First-principles data

* Al-terminated RuAl(100) with an adlayer of P atoms, supercell area of 1.07 nm²: RPBE//rev-vdW-DF2 (remark: not checked against measurements; at best metastable in rev-vdW-DF2) mean formation energy per adsorbate (14.9 per nm², against PH3(g) and H2(g)) -0.03 eV